First-principles data

Compound & Space group & Functional & Plasma frequency [eV] & v$_{F}$,rms [×10⁵ m/s] & Interconnect figure of merit ρλ [×10⁻¹⁶ Ω m²] & Minimum unscreened plasma frequency [eV] & Plasma frequency along the direction where it is highest [eV] & ρ$_{0λ}$ along the best axis [×10⁻¹⁶ Ω m²] \\
\hline
Ca3Ni2As3 & Cmcm & r2SCAN meta-GGA & 3.34 & 4.26 & 19.7 & 2.20 & 4.45 & 11.5 \\
Sr$_{3}$Ag$_{4}$Si$_{2}$ & C2/m, #12 & r2SCAN meta-GGA & 2.92 & 4.41 & 31.2 & 0.69 & 3.62 & 18.8 \\
Gd$_{5}$Pt$_{3}$ & P6$_{3}$/mcm, #193 & r2SCAN meta-GGA & 2.22 & 2.40 & 27.5 & 2.00 & 2.60 & 20.3 \\
ScCoIr$_{2}$Ga$_{4}$ & R-3m, #166 & r2SCAN meta-GGA & 3.28 & 3.61 & 19.9 & 1.77 & 3.82 & 15.0 \\
CaY$_{2}$Au & Cmcm, #63 & r2SCAN meta-GGA & 1.94 & 2.37 & 36.1 & 1.63 & 2.32 & 29.3 \\
La2SiN3 & Cmce & r2SCAN meta-GGA & 3.21 & 4.40 & 21.9 & 2.66 & 3.60 & 17.6 \\
Cu$_{7}$Cd$_{4}$As & Pnnm, #58 & r2SCAN meta-GGA & 4.22 & 5.81 & 17.6 & 4.03 & 4.38 & 16.4 \\
Sc$_{2}$Mg$_{5}$Zr & Amm2, #38 & r2SCAN meta-GGA & 1.99 & 2.49 & 33.2 & 1.83 & 2.18 & 27.5 \\
La$_{3}$YP$_{4}$ & P2/c, #13 & r2SCAN+rVV10 & 0.51 & 3.01 & 622 & 0.51 & 0.52 & 619 \\
InSbTe$_{2}$ & R3m, #160 & r2SCAN+rVV10 & 0.85 & 4.37 & 326 & 0.84 & 0.86 & 277 \\
Nb$_{5}$MnRu$_{6}$ & Immm, #71 & r2SCAN meta-GGA & 2.69 & 2.74 & 21.5 & 2.43 & 2.88 & 17.6 \\
LaRhIr2 & R-3m & r2SCAN meta-GGA & 3.22 & 2.74 & 13.9 & 2.99 & 3.33 & 13.2 \\